Q: What does LC-ωPBE give for a two-Si-backed N dangling-bond trap near the Si₂N₂O-on-Si(001) interface (4.6 Å into the amorphous Si2N2O from interface 1, total charge 0, reaction: N• + H2 → N-H + H) (remark: one path at one site in one model; not checked against measurements)?
A: The energy of the transition state relative to the neutral dangling bond alone and H2 in the gas is 0.74 eV, the energy of the final state relative to the neutral dangling bond alone and H2 in the gas is 0.02 eV and the reaction energy from separated reactants to separated products is -0.21 eV.

Q: What does HSE give for the Si_2Ge≡Si• center near the nitrided SiO₂/Si₀.₇₅Ge₀.₂₅(110) interface (Si₀.₇₅Ge₀.₂₅ strained to match Si) (0.6 Å into the Si0.75Ge0.25 from interface 1, total charge 0, reaction: Si• + H2 → Si-H + H) (remark: one path at one site in one model; the released atom ends up bonded, not free; an end point may not be fully relaxed; more than one step, with one saddle converged; this method missed its lab check)?
A: The energy of the transition state relative to the neutral dangling bond alone and H2 in the gas is 1.26 eV.